Computed values

compound  system  method  net spin on the atom (in its Voronoi cell) [electrons]
4H-silicon carbide  Pt at an interstitial site, 4H polytype, charge +1, spin 1/2, about C1 symmetry, nucleus: C with 3 Si at 1.79 to 2.17 Å and 1 Pt at 1.93 Å, with the most spin  r²SCAN on HSE06 geometries  0.491